When hexagonal WS2(0001) with a B3 AlSb(111)B overlayer is calculated with r2SCAN+rVV10, the work of separation per unit area is 0.446 J m-2, the closest atomic contact across the interface is 2.40 Å and the interfacial dipole energy is 0.211 eV.

We ran r2SCAN+rVV10 on Fm-3m Pt(111) on Pm-3m LaMg(111) and found that its work of separation per unit area is 4.22 J m-2, its closest atomic contact across the interface is 2.70 Å and its V_CPD is 3.34 eV.

When Pnma GeSe(100) on P63/mmc WSe2(0001), fit 2 is calculated with r2SCAN+rVV10, the work of separation per unit area is 0.393 J m-2, the closest atomic contact across the interface is 3.41 Å and the interfacial dipole energy is 0.0568 eV.

When orthorhombic Ba2ZnSb2(110) with a tetragonal GeO2(110) overlayer is calculated with r2SCAN+rVV10, the work of separation per unit area is 0.996 J m-2, the closest atomic contact across the interface is 2.52 Å and the interfacial dipole energy is 3.58 eV.

We ran r2SCAN+rVV10 on orthorhombic FeAl6(001) with a 3C-Ag(110) overlayer and found that its work of separation per unit area is 2.40 J m-2, its closest atomic contact across the interface is 2.49 Å and its V_CPD is 0.136 eV.

When P63/mmc Cd(10-10) on C2/c SrGa4O7(100) is calculated with r2SCAN+rVV10 (remark: this method failed a lab check: work of separation), the work of separation per unit area is 1.51 J m-2.

When Fm-3m CaF2(110) on P21/m In6S7(101) is calculated with r2SCAN+rVV10, the work of separation per unit area is 0.394 J m-2, the closest atomic contact across the interface is 2.24 Å and the interfacial dipole energy is -1.48 eV.

When rhombohedral Bi2Te2Se(0001) with a tetragonal CuMnAs(100) overlayer is calculated with r2SCAN+rVV10 (remark: this method failed a lab check: work of separation), the work of separation per unit area is 0.553 J m-2.

We ran r2SCAN+rVV10 on Fm-3m Ir(111) on P-3m1 Nd2O2S(0001) (remark: this method failed a lab check: work of separation) and found that its work of separation per unit area is 1.41 J m-2.

We ran r2SCAN+rVV10 on monoclinic La2Si2O7(001) with a hexagonal Mg(10-10) overlayer, coincidence cell 3 (remark: this method failed a lab check: work of separation) and found that its work of separation per unit area is 1.10 J m-2.

When Pm-3m HoMg(110) on P-3m1 BaMg2Bi2(0001) is calculated with r2SCAN+rVV10 (remark: this method failed a lab check: work of separation), the work of separation per unit area is 1.21 J m-2.

We ran r2SCAN+rVV10 on P63/mmc NiAs(10-10) on F-43m InAs(110) (remark: this method failed a lab check: work of separation) and found that its work of separation per unit area is 0.827 J m-2.

When fcc Cu(110) with a tetragonal Zr9S2(101) overlayer, coincidence cell 2 is calculated with r2SCAN+rVV10, the work of separation per unit area is 3.33 J m-2, the closest atomic contact across the interface is 2.55 Å and the V_CPD is -0.995 eV.

We ran r2SCAN+rVV10 on monoclinic In2Ge2O7(111) with a hexagonal CdSe(10-10) overlayer and found that its work of separation per unit area is 0.832 J m-2, its closest atomic contact across the interface is 2.29 Å and its interfacial dipole energy is -0.0141 eV.

We ran r2SCAN+rVV10 on tetragonal Ba2SnO4(001) with an orthorhombic LaYO3(100) overlayer and found that its work of separation per unit area is 0.732 J m-2, its closest atomic contact across the interface is 2.57 Å and its interfacial dipole energy is 1.46 eV.

We ran r2SCAN+rVV10 on tetragonal InGaAs2(001) [zincblende (100)] with an orthorhombic Sr2Ta2O7(010) overlayer, coincidence cell 2 and found that its work of separation per unit area is 0.697 J m-2, its closest atomic contact across the interface is 2.27 Å and its interfacial dipole energy is -0.302 eV.